Simulation summary

Within DFT-r2SCAN, CoSi2 [Fm-3m] (fluorite-type structure, under a constant hydrostatic pressure of 8 GPa, in tension along [100], other stresses relaxed, stress and strain counted from the hydrostatic state) (remark: run without spin, though a magnetic state lies lower at the highest stress; past the first instability in r2SCAN) is found to have a [010] lateral strain at a longitudinal tensile strain of 30% of -8.0 %, a [010] lateral strain at a longitudinal tensile strain of 32.5% of -8.4 %, a [010] lateral strain at a longitudinal tensile strain of 35% of -8.7 %, a [010] lateral strain at a longitudinal tensile strain of 37.5% of -9.0 %, a [010] lateral strain at a longitudinal tensile strain of 40% of -9.3 % and a [010] lateral strain at a longitudinal tensile strain of 42.5% of -9.5 %.

A periodically ordered alloy containing 1 Ga_Si per 16 Si lattice sites in silicon (Si) [Fd-3m] (F-43m Si15Ga cell, zero net charge, [111] tensile loading, transverse and shear stresses relaxed) was studied in DFT-r2SCAN, where its [1-10] lateral strain at a longitudinal tensile strain of 15% equals -2.1 %, its [1-10] lateral strain at a longitudinal tensile strain of 17.5% equals -2.1 %, its [1-10] lateral strain at a longitudinal tensile strain of 20% equals -2.3 % and its [1-10] lateral strain at a longitudinal tensile strain of 22.5% equals -2.5 %.

A periodically ordered alloy containing 1 Y_Al per 4 Al lattice sites in aluminum nitride (AlN) [P6_3mc] (B4 parent lattice, cell formula Al3YN4, cell symmetry P3m1, total charge 0, complete (0001) planes of Y, [0001] tensile test under uniaxial stress conditions) was studied in DFT-r2SCAN, where its ε_trans (⊥ load, ⊥ [2-1-10]) at ε_axial = +15% equals -1.9 %, its ε_trans (⊥ load, ⊥ [2-1-10]) at ε_axial = +16.2% equals -1.9 % and its ε_trans (⊥ load, ⊥ [2-1-10]) at ε_axial = +17.5% equals -1.6 %.

Within DFT-r2SCAN, titanium mononitride (TiN) [Fm-3m] (under uniaxial tension along [211], all other stress components relaxed) is found to have a [01-1] lateral strain at a longitudinal tensile strain of 1% of -0.2 %, a [01-1] lateral strain at a longitudinal tensile strain of 2.5% of -0.5 %, a [01-1] lateral strain at a longitudinal tensile strain of 5% of -0.9 %, a [01-1] lateral strain at a longitudinal tensile strain of 7.5% of -1.2 %, a [01-1] lateral strain at a longitudinal tensile strain of 10% of -1.7 % and a [01-1] lateral strain at a longitudinal tensile strain of 12.5% of -2.1 %.

Within DFT-r2SCAN, gallium(III) nitride (GaN) [P6_3mc] (hexagonal wurtzite, hydrostatic pressure held at 8 GPa, stretched along [2-1-10], other stresses kept at their hydrostatic values, stress and strain zeroed after pressurization) is found to have an ε_trans (⊥ load, ⊥ [0001]) at ε_axial = +1% of -0.4 %, an ε_trans (⊥ load, ⊥ [0001]) at ε_axial = +2.5% of -0.9 %, an ε_trans (⊥ load, ⊥ [0001]) at ε_axial = +5% of -1.9 %, an ε_trans (⊥ load, ⊥ [0001]) at ε_axial = +7.5% of -2.9 %, an ε_trans (⊥ load, ⊥ [0001]) at ε_axial = +10% of -4.0 % and an ε_trans (⊥ load, ⊥ [0001]) at ε_axial = +12.5% of -5.0 %.

Within DFT-r2SCAN, molybdenum (Mo) [Im-3m] (relaxed [111] tensile loading at a fixed hydrostatic pressure of 4 GPa, with the pressurized crystal as the stress and strain reference) is found to have a [1-10] lateral strain at a longitudinal tensile strain of 1% of -0.3 %, a [1-10] lateral strain at a longitudinal tensile strain of 2.5% of -0.8 %, a [1-10] lateral strain at a longitudinal tensile strain of 5% of -1.6 %, a [1-10] lateral strain at a longitudinal tensile strain of 7.5% of -2.3 %, a [1-10] lateral strain at a longitudinal tensile strain of 10% of -3.0 % and a [1-10] lateral strain at a longitudinal tensile strain of 12.5% of -3.7 %.

nickel monoaluminide (NiAl) [Pm-3m] (relaxed [100] tensile loading at a fixed hydrostatic pressure of 8 GPa, with the pressurized crystal as the stress and strain reference) was studied in DFT-r2SCAN, where its [010] lateral strain at a longitudinal tensile strain of 1% equals -0.4 %, its [010] lateral strain at a longitudinal tensile strain of 2.5% equals -1.0 %, its [010] lateral strain at a longitudinal tensile strain of 5% equals -1.9 %, its [010] lateral strain at a longitudinal tensile strain of 7.5% equals -2.9 %, its [010] lateral strain at a longitudinal tensile strain of 10% equals -3.8 % and its [010] lateral strain at a longitudinal tensile strain of 12.5% equals -4.7 %.

gallium(III) arsenide (GaAs) [F-43m] (under uniaxial tension along [100], all other stress components relaxed) was studied in DFT-r2SCAN, where its [010] lateral strain at a longitudinal tensile strain of 1% equals -0.3 %, its [010] lateral strain at a longitudinal tensile strain of 2.5% equals -0.7 %, its [010] lateral strain at a longitudinal tensile strain of 5% equals -1.4 %, its [010] lateral strain at a longitudinal tensile strain of 7.5% equals -1.9 %, its [010] lateral strain at a longitudinal tensile strain of 10% equals -2.4 % and its [010] lateral strain at a longitudinal tensile strain of 12.5% equals -2.8 %.

Within DFT-r2SCAN, tantalum mononitride (TaN) [P-6m2] (WC-type crystal, [2-1-10] compressive loading, cell otherwise free to relax) is found to have a transverse strain perpendicular to the loading direction and to [0001] at 12% compressive strain of 2.9 %, a transverse strain perpendicular to the loading direction and to [0001] at 14% compressive strain of 3.4 %, a transverse strain perpendicular to the loading direction and to [0001] at 16% compressive strain of 3.9 %, a transverse strain perpendicular to the loading direction and to [0001] at 18% compressive strain of 4.4 % and a transverse strain perpendicular to the loading direction and to [0001] at 20% compressive strain of 4.9 %.

Within DFT-r2SCAN, aluminum (Al) [Fm-3m] (under uniaxial tension along [100], all other stress components relaxed) (remark: past the first instability in r2SCAN) is found to have a [010] lateral strain at a longitudinal tensile strain of 35% of -4.4 % and a [010] lateral strain at a longitudinal tensile strain of 37.5% of -4.5 %.